## MnNi₂Te₃ [P2₁/m, monoclinic]
r²SCAN+rVV10 results
atomic volume: 22.0 Å^3/atom

## NdLa₂Tl₃Se₆ [C2/m, monoclinic]
r²SCAN+rVV10 results
atomic volume: 31.2 Å^3/atom

## Hf4Ni15Ga [P4/mmm]
DFT (r2SCAN) results
atomic volume: 12.3 Å^3/atom

## Nb₃In₂F₉ [C2/m, monoclinic]
DFT (r2SCAN) results
atomic volume: 17.6 Å^3/atom

## Tl₂LiKCl₈ [I4̄, tetragonal]
r²SCAN+rVV10 results
atomic volume: 26.8 Å^3/atom

## Zn₇Cu₅Sr [Imm2, orthorhombic]
DFT (r2SCAN) results
atomic volume: 14.7 Å^3/atom

## NiErP [P6₃/mmc, hexagonal]
DFT (r2SCAN) results
atomic volume: 16.3 Å^3/atom

## NaGdRhH6 [F-43m]
DFT (r2SCAN) results
atomic volume: 9.8 Å^3/atom